Crystal  Space group  Case  Method  Work function [eV]
trigonal PtRh$_2$Mn$_3$  P$\bar{3}$m1, trigonal  (10$\bar{1}$0) slab, 7.4-Å-thick slab  GGA-PBEsol  4.44